First-principles data

DFT-HSE06 predicts that Sc<sub>2</sub>TiZn<sub>3</sub> in P4/mmm, No. 123 (remark: doubtful: it includes the strain energy of another functional's geometry) has an E<sub>form</sub> of -0.30 eV per atom.

DFT-PBEsol predicts that substitutional ruthenium on the iron site (RuFe) in SrSc<sub>2</sub>FeO<sub>6</sub> in R-3, No. 148 (1/4 substitution) has a degree of spin polarisation around E<sub>F</sub> of -46.18 %.

DD-RSH-CAM gives substitutional arsenic on the magnesium site (AsMg) in magnesium acetylide (MgC<sub>2</sub>) in P4<sub>2</sub>/mnm, No. 136 (1/16 substitution) (remark: doubtful: the cell's symmetry or starting geometry may have kept it from a lower structure) a calculated maximum bandgap in the neighbourhood of the Fermi energy of 2.505 eV and a calculated energy gap between occupied and unoccupied states of 2.505 eV.

DD-RSH-CAM predicts that ZrICl in Cm, No. 8 has a calculated electronic band gap of 0.83 eV.